Simulation summary

According to r²SCAN, a neutral oxygen vacancy defect (Vac_O) in La2ScTaO7 (Imma, #74) (16j site at (0.19, 0.04, 0.62), O-rich conditions) has an E_form of 6.8 eV.
According to r²SCAN, a neutral O vacancy in Gd3BiO7 (P-1) (site 2i at 0.29 0.07 0.51, O-rich) has an E_form of 1.7 eV.
At the r2SCAN+U level, a neutral phosphorus vacancy defect (Va_P) in Ni(VO)2(PO4)2·4H2O (I4/m, #87) (P-rich) shows an E_form of 8.4 eV.
According to r2SCAN+rVV10, a neutral zinc vacancy defect (Vac_Zn) in ordered Cd0.5Zn0.5Se (P-4m2, #115) (Zn-rich) has an E_form of 3.7 eV.
At the r²SCAN level, a neutral vanadium vacancy defect (Va_V) in A15 V3Au (V-rich) shows an E_form of 2.2 eV.
At the r2SCAN+U level, a neutral oxygen vacancy defect (Vac_O) in CoAs2O6 (P-31m, #162) (O-rich) shows an E_form of 4.0 eV.
According to r²SCAN, a neutral strontium vacancy defect (Vac_Sr) in Sr6YRh(BO3)6 (R-3, #148) (Sr-rich) has an E_form of 8.6 eV.
According to r²SCAN, a neutral O vacancy in GdAlO3 perovskite (Pnma) (site 4c at 0.48 0.25 0.57, O-rich) has an E_form of 6.9 eV.
According to r²SCAN, a neutral Ga vacancy in Ca2Ga2O5 (Ima2) (site 4b at 0.25 0.57 0.04, Ga-rich) has an E_form of 7.3 eV.
At the r²SCAN level, a neutral manganese vacancy defect (Vac_Mn) in L12 MnNi3 (Pm-3m, #221) (Mn-rich) shows an E_form of 3.0 eV.
According to r²SCAN, a neutral Ru vacancy in LaRuSi (P4/nmm) (Ru-rich) has an E_form of 2.3 eV.
According to r²SCAN, a neutral magnesium vacancy defect (Vac_Mg) in EuMgSi (Pnma, #62) (Mg-rich) has an E_form of 1.4 eV.
According to r²SCAN, a neutral Ge vacancy in LaScGe (I4/mmm) (Ge-rich) has an E_form of 3.5 eV.
At the r²SCAN level, a neutral W vacancy in tetragonal WSi2 (I4/mmm) (W-rich) shows an E_form of 3.1 eV.
According to r²SCAN, a neutral titanium vacancy defect (Vac_Ti) in Ba4Zr3TiO12 (I4mm, #107) (Ti-rich) has an E_form of 15.0 eV.
According to r²SCAN, a neutral B vacancy in Nb2B3 (Cmcm) (site 4c at 0 0.48 0.25, B-rich) has an E_form of 0.8 eV.